{"formula": "In3Ga2AlP6", "sg": "P-4m2", "xc": "GGA-PBEsol", "electron effective mass m* [m_0]": 0.11}
{"formula": "rhombohedral Cs3AsS3", "sg": "R3m", "xc": "r²SCAN", "ε_s": 8.8}
{"formula": "orthorhombic Sr4SiGeO8", "sg": "F222", "case": "under +0.75% shear between [100] and [001]", "xc": "r2SCAN+SOC", "strain energy per atom [meV per atom]": 0.073, "shear stress [GPa]": 0.201}
{"formula": "YZr5Al4", "sg": "P4/mmm", "xc": "r²SCAN", "computed electronic band gap [eV]": 0.00}
{"formula": "HfSnSSe3", "sg": "P3m1", "case": "at 4 GPa", "xc": "HSE06+D3", "computed minimum direct band gap [eV]": 1.956}
{"formula": "trigonal Pb3Mg3Se5Te", "sg": "P3m1", "xc": "LAK", "direction-averaged hole mass m_h (harmonic mean) [m_0]": 1.067}
{"formula": "Pb2CdSSe2", "sg": "P-3m1", "xc": "HSE", "computed minimum direct band gap [eV]": 1.094, "direction-averaged hole mass m_h (harmonic mean) [m_0]": 0.385}
{"formula": "monoclinic CoRh4", "sg": "C2/m", "xc": "HSE", "computed electronic band gap [eV]": 0.00}